L21 LuCu$_2$In (applied [110]–[001] shear of +1.5%) was studied in PET-MAD-S 1.6 (machine-learned potential), where its E$_{strain}$ equals 0.693 meV atom⁻¹ and its shearing stress equals 0.877 GPa.

Chevrel phase Mo$_6$CaS$_8$ (+1.6% uniaxial deformation along [0001], cell otherwise fixed) was studied in rev-vdW-DF2 (remark: doubtful), where its electronic density of states near the Fermi level (within about 0.4 eV) equals 0.460 states/eV per atom.

Within DFT-LDA, CaVS$_3$ (P4mm, #99) (ferromagnetic configuration) (remark: doubtful: it includes the strain energy of another functional's geometry) is found to have a heat of formation of -1.25 eV per atom.

Within DFT (r2SCAN), ZnCd$_3$S$_4$ (Cm, #8) (P1 chemical order, 46% hetero-pairs) is found to have a heat of formation of -0.83 eV per atom.

Within r2SCAN+rVV10, AgCuIn (P3m1, #156) is found to have an electronic density of states near the Fermi level (within about 0.2 eV) of 0.299 states/eV per atom.

Within DFT (PBEsol), MgCdGe$_2$P$_4$ (I$\bar{4}$, #82) ((001) in-plane biaxial strain of +2.4%) is found to have a (001) out-of-plane strain of -3.190 %.

ZrWMo (Imma, #74) ((001) in-plane biaxial strain of +1%) was studied in DFT (r2SCAN), where its calculated VBM–CBM gap equals 0.00 eV.

Within PBE+U, CoAl$_4$O$_7$ (C2/c, #15) is found to have a volume of 11.7 A^3/atom.

Tl$_3$AsSe$_3$ (R3m, #160) was studied in DFT (PBE), where its CBM effective mass equals 0.33 m₀.

Experiment gives LiTaO3 (R3c) a shear modulus of 92.02 GPa (trigonal, 298 K, Hill average of measured adiabatic single-crystal elastic constants), a Young's modulus of 200 GPa (approximate value), a C11 of 237.8 GPa (trigonal, single crystal, 293 K, ultrasonic), a C12 of 47 GPa (trigonal, single crystal, constant electric field), a C13 of 81.2 GPa (single crystal, 298 K) and a C33 of 279.8 GPa (single crystal, 298 K). Within DFT (r2SCAN), ferroelectric LiTaO$_3$ (R3c, #161) is found to have a shear modulus (VRH average) of 93.12 GPa, a Hill Young's modulus E$_H$ of 226.8 GPa, an elastic constant C$_{11}$ of 241.9 GPa, an elastic constant C$_{12}$ of 53.29 GPa, an elastic constant C$_{13}$ of 84.89 GPa and an elastic constant C$_{33}$ of 285.4 GPa.

In2AlGaO6 (R3) (-2% biaxial strain in the (0001) plane) was studied in DFT (PBE), where its E$_{strain}$ equals 11.79 meV atom⁻¹ and its average of the two in-plane principal stresses (tension taken as positive) equals -8.474 GPa.

BiTe (Fm$\bar{3}$m, #225) ((110) in-plane biaxial strain of +1.5%) was studied in PW91, where its electronic density of states near the Fermi level (within about 0.2 eV) equals 0.842 states/eV per atom.

TiVGe$_2$ (Pmmm, #47) (pressure: 3 GPa) was studied in DFT (PBE), where its electronic density of states near the Fermi level (within about 0.2 eV) equals 0.733 states/eV per atom.

Within r2SCAN+D3(BJ)-ATM, TiSiO$_4$ (F$\bar{4}$3m, #216) is found to have a shear modulus (VRH average) of 27.37 GPa, a Hill Young's modulus E$_H$ of 76.41 GPa, an elastic constant C$_{11}$ of 146.3 GPa, an elastic constant C$_{12}$ of 110.4 GPa and an elastic constant C$_{44}$ of 36.28 GPa.

An isolated sheet of MoSeTe was studied in optB88-vdW (remark: doubtful), where its ionisation energy equals 5.63 eV.

Within DFT-LDA, RuCoAl$_2$ (P4/mmm, #123) is found to have a heat of formation of -0.66 eV per atom.